DFT results

Crystal & Symmetry & Case & Functional & Surface energy γ [J/m^2] \\
\hline
Hf$_2$Ni$_3$Si$_4$(110) surface & Cmce, No. 64 & no spin & DFT (r2SCAN) & 2.05 \\
La$_3$SnO(211) surface & Pm$\bar{3}$m, No. 221 & - & r2SCAN+rVV10 & 1.14 \\
Mo$_3$GaSi$_5$(010) surface & Fmm2, No. 42 & - & DFT (r2SCAN) & 2.04 \\
Ti$_4$Al$_2$ON(0001) surface & P$\bar{3}$m1, No. 164 & - & DFT (r2SCAN) & 1.86 \\
LiMgCuAl(100) surface & I$\bar{4}$m2, No. 119 & - & DFT (r2SCAN) & 0.99 \\
V$_3$Si$_5$As(20$\bar{1}$) surface & C2, No. 5 & - & r2SCAN+rVV10 & 1.88 \\
Sc$_4$Bi$_2$O(001) surface & I4/mmm, No. 139 & - & DFT (r2SCAN) & 0.52 \\
CoCuAl$_2$(112) surface & Cmme, No. 67 & no spin & DFT (r2SCAN) & 1.99 \\
LuBiSc$_2$(BO$_3$)$_4$(100) surface & P1, No. 1 & - & DFT (r2SCAN) & 0.84 \\
Hf$_3$N$_4$(023) surface & Cmcm, No. 63 & - & DFT (r2SCAN) & 1.70 \\
LaOsIrB2 & Fdd2 & (101) surface & DFT (r2SCAN) & 1.94 \\
Zr6AgAu2 & Fmmm & (010) surface & DFT (r2SCAN) & 1.81 \\
Ac$_6$WO$_{12}$(21$\bar{3}$1) surface & R$\bar{3}$, No. 148 & - & DFT (r2SCAN) & 0.64 \\
Ag$_2$SeS(101) surface & I$\bar{4}$2d, No. 122 & - & DFT (r2SCAN) & 0.11 \\
Ni$_4$GaGe(011) surface & Pmn2$_1$, No. 31 & no spin & DFT (r2SCAN) & 1.84 \\
Ca$_4$La$_6$IrPd$_{39}$Al$_{10}$(201) surface & Pmm2, No. 25 & - & DFT (r2SCAN) & 1.49 \\